tetragonal Ti2Ir2NiCuAl2 (space group P-4m2), neutral Ti-on-Cu antisite (Ti_Cu), periodic cell with 32 atoms by GGA-PBEsol → DOS within ~0.4 eV of E_F 0.721 states/eV per atom, spin polarisation near the Fermi level -0.69 %, cell spin magnetic moment 0.675 μB, largest on-site spin moment 0.283 μB
trigonal TiTa2V3C3 (space group P3m1), Mn on the vanadium site (Mn_V) (site 1 of 3), 1-in-12 replacement by WC (remark: doubtful: it includes the strain energy of another functional's geometry) → substitution energy 0.6 eV